PBEsol predicts that orthorhombic SrCuInS3 (Cmcm, #63) has an energy of formation of -1.01 eV per atom.
PBEsol gives hexagonal Sr3InO (P6_3/mmc, #194) an energy of formation of -1.33 eV per atom.
MACE-MPA-0 (machine-learned potential) predicts that tetragonal Sc3Ru2Co (P4/mmm, #123) has an energy of formation of -0.49 eV per atom.
WC gives LaC8 (P6/mmm) an energy of formation of -0.11 eV per atom.
r2SCAN+rVV10 predicts that cubic Mn4Co8SnPb3 (Pm-3m, #221) has an energy of formation of 0.06 eV per atom.
LDA predicts that rhombohedral LaTlSSe (R3m, #160) (remark: doubtful: it includes the strain energy of another functional's geometry) has an energy of formation of -1.44 eV per atom.
LDA gives orthorhombic copper germanium selenide (Imm2, #44) (remark: doubtful: it includes the strain energy of another functional's geometry) an energy of formation of -0.22 eV per atom. In experiments on it, the formation enthalpy is -174.5 kJ/mol (298 K, EMF).
PBEsol gives monoclinic Cd2Zn2Hg2S3Se3 (Cm, #8) an energy of formation of -0.48 eV per atom.
PBEsol+D3 gives tetragonal LaAuZn2Ge (I4mm, #107) (remark: doubtful: it includes the strain energy of another functional's geometry) an energy of formation of -0.60 eV per atom.
r2SCAN predicts that tetragonal Ni5Ga2Si (I4/mmm, #139) has an energy of formation of -0.34 eV per atom.
SevenNet-0 (machine-learned potential) predicts that Zn4P2BrCl (I-4) has an energy of formation of -0.50 eV per atom.
HSE06 predicts that monoclinic RbCrI3 (C2/m, #12) has an energy of formation of -1.19 eV per atom.